Computed values

Q: What does DFT (r2SCAN) give for Mg3Y2O6 (R3m)?
A: The E_form is -3.17 eV per atom.

Q: What does SevenNet-0 (machine-learned potential) give for PbHfO3 (R3c)?
A: The E_form is -2.61 eV per atom.

Q: What does DFT-PBEsol give for NaAg2TlCl6 (R3)?
A: The E_form is -0.84 eV per atom.

Task: estimate the r²SCAN+rVV10 result for ordered Al2Se2.5S0.5 (P1).
Answer: E_form -1.04 eV per atom